C14H18Br2I2N2 (P-1, No. 2); PET-MAD-S 1.6 (machine-learned potential); formation energy: -0.14 eV per atom
TaNb2Se6H3 (Cm, No. 8), Cm order with 67% unlike pairs; rVV10; volume: 17.4 Å³ per atom
ZrRh6Au2 (Immm, No. 71); PET-MAD-S 1.6 (machine-learned potential); bulk modulus: 203 GPa
Ta3Ru4Cu (Pmmm); PBEsol; volume: 14.8 Å³ per atom